DFT-r2SCAN predicts that W substituting for Fe in Fe3Pt (space group Pm-3n) (1 in 24) has a density of states within about 0.4 eV of the Fermi energy of 0.536 states/eV per atom, a spin polarisation in the vicinity of the Fermi level of -45.10 %, a total magnetic moment per cell of 69.42 μ_B and a largest on-site spin moment of 3.102 μ_B.
DFT-r2SCAN predicts that neutral interstitial oxygen (O_i) in Sc2S (space group P4/nmm) (24 atoms per supercell) has a density of states within about 0.4 eV of the Fermi energy of 0.727 states/eV per atom.